Computed values

low-cristobalite SiO₂(101) carrying 4.9 single (Q³) SiOH groups per 100 Å², reaction O-Sn(tBu)(NMe2)2* + H2O → O-Sn(tBu)(NMe2)(OH)* + HNMe2 (co-reactant's ligand exchange; following O-H* + Sn(tBu)(NMe2)3 → O-Sn(tBu)(NMe2)2* + HNMe2; the grafted Sn is bonded to one O of the surface), 1.63 nm² surface cell | HSE06-D3(BJ)//r2SCAN+rVV10 (remark: r2SCAN+rVV10 missed its lab check on barriers) | Ea (from the adsorbed state) 0.37 eV | transition-state energy relative to the separated reactants -0.33 eV | reverse energy barrier from the product state before desorption 0.25 eV | effective barrier with desorption included (largest climb from any state to a later one along the reaction path) 0.67 eV
β-Si₃N₄(0001) (NH₂: 6.0 nm⁻², NH: 6.0 nm⁻²), etch step (*N)2(*NH)Hf(NH2) + HCl(g) → (*N)2(*NH)HfCl + NH3(g) (HCl replacing NH2; Hf in place of the reacting Si atom; the site also has a dative bond to *NH), 1.50 nm² supercell | RPBE//r2SCAN+rVV10 (remark: r2SCAN+rVV10 missed its lab check on barriers; a barrierless path may exist; a higher saddle may lie on the way; the saddle covers only a later part of the step; the saddle may be that of another motion) | reaction barrier relative to the initial structure of the pathway 0.20 eV | transition-state energy relative to the separated reactants -1.06 eV | effective barrier (largest energy rise from an earlier to a later state along the pathway, including desorption) 0.20 eV
Si(111) with one F bonded to every outermost Si atom, etch step (*Si)3Si• + PF5(g) → (*Si)3SiF + PF4(g) (the dangling bond taking F from PF5), surface unit cell of 1.15 nm² | r2SCAN+rVV10 (remark: this method missed its lab check on barriers; semilocal DFT tends to lower or remove radicals' barriers) | intrinsic activation energy (relative to the adsorbed reactant) 0.82 eV | transition-state energy relative to the adsorbed products 0.89 eV | overall activation energy with desorption included, taken as the largest climb from any state to a later one 0.82 eV
α-AlF₃(01-12) at the hexacoordinated surface site, ligand transfer F* + SOCl2 → Cl* + SOFCl, which hands Cl to a top Al atom (originally bonded to 6 F), surface unit cell of 1.92 nm² | ωB97M-V//r2SCAN+rVV10 (remark: r2SCAN+rVV10 missed its lab check on barriers; a lower path may exist; the saddle may be that of another motion) | intrinsic activation energy (relative to the adsorbed reactant) 1.17 eV | transition-state energy relative to the separated reactants -0.44 eV | transition-state energy relative to the adsorbed products 0.42 eV | overall activation energy with desorption included, taken as the largest climb from any state to a later one 1.76 eV
bare Co(0001) facet, reaction AlMe2(OiPr) → AlMe(OiPr)* + Me* (dissociative adsorption), surface cell area 0.84 nm² | rev-vdW-DF2//r2SCAN+rVV10 (remark: r2SCAN+rVV10 missed its lab check on barriers; a higher saddle may lie on the way; the saddle covers only a later part of the step) | Ea from the start of the path -0.01 eV | transition-state energy relative to the separated reactants -1.74 eV
diamond (110) face with all other surface sites capped by H atoms, reaction H(g) + SiH3* → SiH2* + H2(g) (abstraction by a radical) at a surface C atom, neighbouring C site occupied by H, cell area 1.07 nm² | r2SCAN+rVV10 (remark: this method missed its lab check on barriers; no saddle was found) | Ea from the start of the path 0.00 eV | overall reaction barrier, maximum energy rise from any state to a subsequent state, including product desorption 0.05 eV
amorphous Si2N2O with 1.7 NH2, 3.4 OH and 3.4 NH per nm², reaction NH2* + H2S → SH* + NH3 (surface group's replacement), 1.18 nm² surface cell | HSE06-D3(BJ)//r2SCAN+rVV10 (remark: not checked against measurements; a higher saddle may lie on the way; its edge-sharing tetrahedra may be unusually reactive; one patch of a glass that a learned potential made) | Ea (from the adsorbed state) 0.51 eV | transition-state energy relative to the separated reactants 0.03 eV
clean InAs (111)B substrate with the (2×2) surface structure, reaction Si2H6(g) → SiH3* + SiH3* (dissociative adsorption) at two atoms of one trimer (bare As and bare As), surface cell area 1.92 nm² | HSE06-D3(BJ)//r2SCAN+rVV10 (remark: r2SCAN+rVV10 missed its lab check on barriers) | activation barrier from the adsorbed state 1.98 eV | transition-state energy relative to the separated reactants 1.33 eV | reverse barrier height Eb,rev 2.21 eV | overall energy barrier (largest rise from any state to a later one) 1.98 eV
otherwise adsorbate-free GaAs(110) surface, reaction H* + H* → H2(g) (recombinative desorption) at two top atoms that face each other across a trough (Ga-H and As-H), surface cell area 1.35 nm² | rev-vdW-DF2//r2SCAN+rVV10 (remark: r2SCAN+rVV10 missed its lab check on barriers) | ΔE‡ 0.54 eV | energy barrier of the reverse surface reaction, from adsorbed products 0.92 eV
(-111) surface of monoclinic HfO₂, hydroxylated with 2.3 terminal and 2.3 bridging OH per nm², reaction O-H* + GaCl3 → O-GaCl2* + HCl (first ligand exchange), 1.31 nm² surface cell | rev-vdW-DF2//r2SCAN+rVV10 (remark: r2SCAN+rVV10 missed its lab check on barriers; a higher saddle may lie on the way) | Ea (from the adsorbed state) 1.26 eV | transition-state energy relative to the separated reactants -1.08 eV | Ea,rev from an intermediate 0.77 eV | effective barrier with desorption included (largest climb from any state to a later one along the reaction path) 1.28 eV
4H-SiC(0001) slab whose top-layer Si atoms are each capped with a single H, etch step (*C)3Si• + HCl(g) → (*C)3SiCl + H(g) (the dangling bond taking Cl from HCl), 0.98 nm² supercell | r2SCAN+rVV10 (remark: this method missed its lab check on barriers; on the hexagonally stacked one of this polytype's two terraces; semilocal DFT tends to lower or remove radicals' barriers) | energy barrier from the adsorbed reactants to the transition state 0.33 eV | transition-state energy relative to the separated reactants 0.20 eV | backward activation energy Ea,b (adsorbed products as reference) 0.50 eV | effective barrier (largest energy rise from an earlier to a later state along the pathway, including desorption) 0.33 eV
hydrogen-terminated germanium (110) with one Ge-H bond per top-layer atom, etch step (*Ge)(*GeH)2Ge• + SF4(g) → (*Ge)(*GeH)2GeF + SF3(g) (the dangling bond taking F from SF4), 1.36 nm² supercell | HSE06-D3(BJ)//r2SCAN+rVV10 (remark: this method missed its lab check on barriers; semilocal DFT tends to lower or remove radicals' barriers) | energy barrier from the adsorbed reactants to the transition state 0.56 eV | transition-state energy relative to the separated reactants 0.26 eV | effective barrier (largest energy rise from an earlier to a later state along the pathway, including desorption) 0.56 eV
fluorinated α-Al2O3(0001), with 15.3 F per nm², ligand transfer F* + SiFCl3 → Cl* + SiF2Cl2, which hands Cl to a top Al atom (originally bonded to 3 O and 3 F), 1.37 nm² cell | RPBE//r2SCAN+rVV10 (remark: r2SCAN+rVV10 missed its lab check on barriers; a surface atom is also pulled from its site) | intrinsic activation energy (relative to the adsorbed reactant) 3.65 eV | transition-state energy relative to the separated reactants 3.83 eV | transition-state energy relative to the adsorbed products 1.56 eV | overall activation energy with desorption included, taken as the largest climb from any state to a later one 3.83 eV
otherwise clean AlSb(110), reaction C2H5* + H* → C2H6(g) (recombinative desorption) at two top atoms that face each other across a trough (Al-C2H5 and Sb-H), 1.61 nm² cell | r2SCAN+rVV10 (remark: this method missed its lab check on barriers) | ΔE‡ 0.91 eV | energy barrier of the reverse surface reaction, from adsorbed products 1.71 eV
LiF(100), ligand transfer F* + AlCl(CH3)2 → Cl* + AlF(CH3)2, which hands Cl to a top Li atom (originally bonded to 5 F), 1.18 nm² cell | rev-vdW-DF2//r2SCAN+rVV10 (remark: r2SCAN+rVV10 missed its lab check on barriers; no saddle was found) | intrinsic activation energy (relative to the adsorbed reactant) 1.31 eV
adsorbate-free m-ZrO₂(-111), ligand transfer O* + BF3 → O-BF2* + F*, which hands F to a top Zr atom (originally bonded to 6 O), surface unit cell of 1.33 nm² | r2SCAN+rVV10 (remark: not checked against measurements; a higher saddle may lie on the way; the ligand ends on another atom; the saddle covers only a later part of the step) | intrinsic activation energy (relative to the adsorbed reactant) 0.28 eV | transition-state energy relative to the separated reactants -2.20 eV
InN (0001) surface, 2×2, In adatoms, otherwise adsorbate-free, reaction NH3(g) → NH2* + H* (dissociative adsorption; NH2 goes to the In rest atom and H to the In adatom) at an adatom and the nearest rest atom (bare In and bare In), surface cell area 1.30 nm² | rev-vdW-DF2//r2SCAN+rVV10 (remark: r2SCAN+rVV10 missed its lab check on barriers; the path was followed in a higher electronic state) | activation barrier from the adsorbed state 1.41 eV
otherwise adsorbate-free GaSb(110) surface, reaction Cl* + H* → HCl(g) (recombinative desorption) at two bonded surface atoms (Ga-Cl and Sb-H), surface cell area 1.58 nm² | rev-vdW-DF2//r2SCAN+rVV10 (remark: r2SCAN+rVV10 missed its lab check on barriers) | ΔE‡ 1.12 eV | energy barrier of the reverse surface reaction, from adsorbed products 0.39 eV
hydroxylated ZnO(0001) (wurtzite) with 5.6 μ-OH per nm², reaction O-H* + SnCl4 → O-SnCl3* + HCl (first ligand exchange), 1.08 nm² surface cell | r2SCAN+rVV10 (remark: this method missed its lab check on barriers; other bonds change too; the polar slab has an unscreened field) | E_act, referenced to an intermediate 1.49 eV | transition-state energy relative to the separated reactants -2.01 eV | Ea,rev from an intermediate 1.14 eV | effective barrier with desorption included (largest climb from any state to a later one along the reaction path) 2.15 eV
β-ZrF₄ (100) surface, ligand transfer F* + CH3OH → OCH3* + HF, which hands OCH3 to a top Zr atom (originally bonded to 6 F), surface unit cell of 1.54 nm² | HSE06-D3(BJ)//r2SCAN+rVV10 (remark: r2SCAN+rVV10 missed its lab check on barriers; the saddle may be that of another motion) | intrinsic activation energy (relative to the adsorbed reactant) 1.23 eV | transition-state energy relative to the separated reactants -0.19 eV | transition-state energy relative to the adsorbed products 0.14 eV | overall activation energy with desorption included, taken as the largest climb from any state to a later one 1.31 eV